Be3Zn3SiGe5As12 (C2) / r²SCAN / mean atomic volume: 21 Å³ per atom
Pd2 V1 Zn1 (P4/mmm, no. 123), (110) facet, 7.7 Å thick film / GGA-PBEsol / DOS near E_F (about ±0.2 eV): 0.678 states/eV per atom / spin polarisation in the vicinity of the Fermi level: 7.06 % / maximum local spin moment: 1.047 μ_B
chalcopyrite magnesium silicon arsenide, Co replacing Si (CoSi), 1 out of 10 / N12 (remark: doubtful) / substitution energy E_sub: 1.8 eV
Ni1 Ru1 Si1 (P3m1, no. 156) / AM05 (remark: doubtful: it includes the strain energy of another functional's geometry) / ΔE_f: -0.5 eV per atom